HSE06, as a correction to r²SCAN+rVV10 gives the (001) surface of AlSiP3 (Pnma) an ionisation energy (IE) of the most stable crystal face calculated with HSE06 of 5.35 eV and an electron affinity (EA) from the HSE06 hybrid functional of 4.50 eV.
r²SCAN gives the (100) surface plane of NaCl-type YAs an adsorption energy of intact H2 (r²SCAN) of -0.13 eV.
r²SCAN+rVV10 gives Pd3Ta2S8 (Pbam) an enthalpy of formation of -0.83 eV/atom.
r²SCAN predicts that ZnSm (Pm-3m) has a theoretical density of 7.56 g cm⁻³, an energy relative to the most stable decomposition products of -16 meV per atom and a D(EF) of 1.10 per eV per atom.
HSE predicts that Cu8Ti15SnO40 (P1) has an average volume per atom of 10.6 Å3/atom.
r²SCAN gives Sr2Cd3 (Cmcm) an average volume per atom of 32.1 Å3/atom.
HSEsol gives Sr3Sc4O9 (R3) a net spin moment of 0.00 μB/atom.
HSE predicts that NbBi3O7 (C2221) has a calculated minimum direct energy gap of 3.14 eV and a calculated energy gap including spin-orbit interaction of 2.82 eV.
r²SCAN predicts that the (10-14) surface of RbCd4As3 (R-3m) has an ionization potential (IP) of 3.78 eV.
r²SCAN predicts that MgCd4Se5 (P3m1) has a calculated VBM–CBM gap of 1.28 eV.
r²SCAN gives Cu2HgSiSe3S (Cm) a theoretical density of 5.99 g cm⁻³, an energy relative to the most stable decomposition products of 11 meV per atom and an E_coh of 3.32 eV/atom.
r²SCAN, against HSE06's band edges predicts that interstitial O (O_i) in ZrMgO3 (R3c) has an EC − ED of 5.17 eV, an acceptor ionization energy of 3.05 eV and a trap depth of the deepest defect level, relative to the nearest band edge of 3.05 eV.